Nb2Ni3Co (R-3m), at 10 GPa / DFT-LDA / density of states within about 0.2 eV of the Fermi energy 1.467 states/eV per atom
Y2RhPd (Fm-3m, #225) / WC / density of states within about 0.2 eV of the Fermi energy 0.533 states/eV per atom / average vF 6.412 10⁵ m/s
NiGaSb (R-3m) / HSE / density of states within about 0.2 eV of the Fermi energy 0.325 states/eV per atom
TaAu3 (P4/mmm, #123) / AM05 / density of states within about 0.2 eV of the Fermi energy 0.549 states/eV per atom / average vF 6.446 10⁵ m/s
Hf2Pd (I4/mcm, #140) / GGA-PBEsol / density of states within about 0.2 eV of the Fermi energy 1.109 states/eV per atom / direction-averaged ωp 2.123 eV / Drude ħω_p (ab-plane component) 1.775 eV / ωp ∥ c 2.686 eV / ρ × λ (directional average) 27.07 10⁻¹⁶ Ω m² / in-plane ρλ product 34.87 10⁻¹⁶ Ω m²
LuScZnIn (I4/mmm) / GGA-PBEsol / density of states within about 0.2 eV of the Fermi energy 0.710 states/eV per atom
SrCaAuGa (R3m, #160) / r²SCAN / density of states within about 0.2 eV of the Fermi energy 0.673 states/eV per atom / average vF 4.452 10⁵ m/s / direction-averaged ωp 3.971 eV / Drude ħω_p (ab-plane component) 4.061 eV / ωp ∥ c 3.784 eV / ρ × λ (directional average) 18.70 10⁻¹⁶ Ω m²
Zr2InN MAX phase, +0.75% uniaxial strain along [0001] / GGA-PBEsol / density of states within about 0.2 eV of the Fermi energy 0.400 states/eV per atom / strain energy 0.473 meV per atom / axial stress under uniaxial loading (tensile positive) 1.305 GPa
NbW3 (P4/mmm, #123) / r²SCAN / density of states within about 0.2 eV of the Fermi energy 0.356 states/eV per atom / average vF 8.121 10⁵ m/s / isotropic shear modulus μ (Hill approximation) 125.4 GPa / Young's modulus E in the Hill approximation 327.7 GPa / structural energy difference relative to the Fm-3m form 8.71 meV per atom / Poisson's ratio (Voigt–Reuss–Hill average) 0.307
TaHfS3Se (P3m1, #156) / r2SCAN+rVV10 / density of states within about 0.2 eV of the Fermi energy 0.394 states/eV per atom
MgIr2Ga (P4/mmm, #123), +1.5% biaxial strain in the (100) plane, other dimensions held / HSE / density of states within about 0.2 eV of the Fermi energy 0.213 states/eV per atom / average vF 10.99 10⁵ m/s / strain energy 9.385 meV per atom / average in-plane stress (tensile positive) 6.881 GPa
YOs2P2 (I4/mmm, #139) / r²SCAN / density of states within about 0.2 eV of the Fermi energy 0.288 states/eV per atom
PdCuAl2 (P4/mmm, #123) / HSE / density of states within about 0.2 eV of the Fermi energy 0.167 states/eV per atom / average vF 13.14 10⁵ m/s
Hf4C2AsTe (P-6m2, #187) / r²SCAN / density of states within about 0.2 eV of the Fermi energy 0.282 states/eV per atom
CuSn4 (Ccce, #68), -2% uniaxial strain along [010] / r²SCAN / density of states within about 0.2 eV of the Fermi energy 0.404 states/eV per atom / axial stress under uniaxial loading (tensile positive) -1.887 GPa
PdAlSb (F-43m, #216) / GGA-PBEsol / density of states within about 0.2 eV of the Fermi energy 0.278 states/eV per atom / average vF 8.383 10⁵ m/s
ScZrAg4Ga2 (P-6m2) / DFT-LDA / density of states within about 0.2 eV of the Fermi energy 0.333 states/eV per atom
Zr3Mo (Immm, #71) / r2SCAN+SOC / density of states within about 0.2 eV of the Fermi energy 0.968 states/eV per atom / average vF 3.779 10⁵ m/s
TiTa4 (R-3m, #166), -3.6% biaxial strain in the (0001) plane / HISS / density of states within about 0.2 eV of the Fermi energy 0.995 states/eV per atom / strain energy 60.93 meV per atom / average in-plane stress (tensile positive) -15.60 GPa
Bi2O2Te (I4/mmm, #139), +3% uniaxial strain along [001], other dimensions held / TM / density of states within about 0.2 eV of the Fermi energy 0.059 states/eV per atom / strain energy 4.893 meV per atom / axial stress under uniaxial loading (tensile positive) 2.893 GPa
TiPt2Se3Te3 (P3m1) / DFT-LDA / density of states within about 0.2 eV of the Fermi energy 0.348 states/eV per atom
ZnNi2Ga (P4/mmm, #123) / GGA-PBEsol / density of states within about 0.2 eV of the Fermi energy 0.535 states/eV per atom / average vF 4.754 10⁵ m/s / isotropic shear modulus μ (Hill approximation) 62.11 GPa / Young's modulus E in the Hill approximation 166.7 GPa / elastic constant C11 255.3 GPa / elastic constant C12 107.8 GPa
IrCu3 (Pmm2, #25) / rMS-RPBEl / density of states within about 0.2 eV of the Fermi energy 0.675 states/eV per atom
Pb3Ge2Si (P3m1, #156) / r2SCAN+rVV10 / density of states within about 0.2 eV of the Fermi energy 0.107 states/eV per atom